Li₄HCl₂Br in P2/m / GGA-PBEsol (remark: doubtful) / hole mass (harmonic mean over directions) 1.634 m_e
Zn5S3Te2 in I-4m2 / DFT-LDA / hole mass (harmonic mean over directions) 0.268 m_e
CaTa₂O₆ in C2/m / PBEsol+U (remark: doubtful) / hole mass (harmonic mean over directions) 1.391 m_e
Cu₂ZnIn₂Se₄S in Cm / HSE / hole mass (harmonic mean over directions) 0.313 m_e / energy of mixing from Cu2ZnIn2S5 and Cu2ZnIn2Se5 in the Cm structure 0.994 meV/atom
NaSnCl3 in R3c / GGA-PBEsol / hole mass (harmonic mean over directions) 0.961 m_e / shear modulus (Hill average) 4.19 GPa / Young's modulus (Hill average) 11.47 GPa / elastic constant C11 21.54 GPa / elastic constant C12 15.38 GPa / elastic constant C13 10.70 GPa
Ba2AuP in Fm-3m / TASK / hole mass (harmonic mean over directions) 0.312 m_e
FrAgCu₂Se₂ in C2/m / TM / hole mass (harmonic mean over directions) 0.552 m_e
Ca₂SrHf₂O₇ in I4/mmm / r²SCAN / hole mass (harmonic mean over directions) 1.411 m_e
In₂Al₅P₃Sb₄ in R3m / r2SCAN+D3(BJ) (remark: doubtful: the gap is so narrow that the bands may be inverted) / hole mass (harmonic mean over directions) 0.224 m_e
GaBiSe in P2₁/m / r2SCAN+rVV10 / hole mass (harmonic mean over directions) 0.135 m_e
Ba3Ca2Bi2O2 in P-4m2 / GGA-PBEsol / hole mass (harmonic mean over directions) 0.156 m_e
Ti₂Sn₃C₅ in P3m1 / GLLB-SC / hole mass (harmonic mean over directions) 0.405 m_e
NaAgTe in F-43m / GGA-PBEsol / hole mass (harmonic mean over directions) 0.154 m_e / shear modulus (Hill average) 13.54 GPa / Young's modulus (Hill average) 36.25 GPa / elastic constant C11 52.11 GPa / elastic constant C12 30.19 GPa
Mg3P2 in P-3m1 / WC / hole mass (harmonic mean over directions) 0.298 m_e
Pb₂HgO₂I₂ in C2/m / DFT-LDA / hole mass (harmonic mean over directions) 0.756 m_e / shear modulus (Hill average) 16.80 GPa / Young's modulus (Hill average) 44.06 GPa / Poisson's ratio (Hill average) 0.311
CsCaBrCl₂ in P4/mbm / r²SCAN / hole mass (harmonic mean over directions) 1.575 m_e / highest zone-centre vibration of the computed cell 253.4 cm⁻¹ / energy of mixing from CsCaCl3 and CsCaBr3 in the P4/mbm structure 1.632 meV/atom
Zr₂Ti₂PdPt₃Si₄ in Fmm2 / r2SCAN+D3(BJ) / hole mass (harmonic mean over directions) 0.607 m_e / energy of mixing from ZrTiPt2Si2 and ZrTiPd2Si2 in the P-4m2 structure 0.431 meV/atom
InAl₂P₂Bi in I-4m2 / GGA-PBEsol / hole mass (harmonic mean over directions) 0.108 m_e / shear modulus (Hill average) 32.20 GPa / Young's modulus (Hill average) 82.49 GPa / elastic constant C11 115.1 GPa / elastic constant C12 25.92 GPa
Ca₂Sb₂O₇ in C2/m / r²SCAN / hole mass (harmonic mean over directions) 2.398 m_e
MgGeO₃ in R32 / GGA-PBEsol (remark: doubtful) / hole mass (harmonic mean over directions) 2.489 m_e
AlSb₃S₂Se₄ in Cm / r²SCAN (remark: doubtful) / hole mass (harmonic mean over directions) 0.740 m_e
PbPO₂Br in I4mm / TASK / hole mass (harmonic mean over directions) 0.820 m_e
Mg3PBr3 in Pm / r²SCAN (remark: doubtful) / hole mass (harmonic mean over directions) 0.673 m_e
Mg₂Ge₂AsP₃ in C2 / GGA-PBEsol / hole mass (harmonic mean over directions) 0.241 m_e / shear modulus (Hill average) 28.75 GPa / Young's modulus (Hill average) 75.21 GPa / highest zone-centre vibration of the computed cell 375.8 cm⁻¹ / energy of mixing from MgGeP2 and MgGeAs2 in the I-42d structure 1.919 meV/atom / Poisson's ratio (Hill average) 0.308
NaLi₂YP₂ in P-3m1 / GGA-PBEsol / hole mass (harmonic mean over directions) 0.298 m_e / shear modulus (Hill average) 46.79 GPa / Young's modulus (Hill average) 106.0 GPa / elastic constant C11 138.6 GPa / elastic constant C12 26.18 GPa
Sc₂AlN₃ in P2₁/m / WC / hole mass (harmonic mean over directions) 0.422 m_e
ScGaCO in P6₃mc / MS0 / hole mass (harmonic mean over directions) 0.503 m_e
Cs₂POF₅ in I4mm / MS-PBEl (remark: doubtful) / hole mass (harmonic mean over directions) 5.130 m_e
GeIBr₂ in C2/m / rVV10 / hole mass (harmonic mean over directions) 2.127 m_e / shear modulus (Hill average) 3.72 GPa / Young's modulus (Hill average) 9.99 GPa / Poisson's ratio (Hill average) 0.342
SrBePH in P3m1 / r²SCAN / hole mass (harmonic mean over directions) 0.761 m_e
Al₇P₃As₂Sb₂ in R3m / r²SCAN / hole mass (harmonic mean over directions) 0.314 m_e
CdAsS₂Br in C2/m / AM05 / hole mass (harmonic mean over directions) 0.822 m_e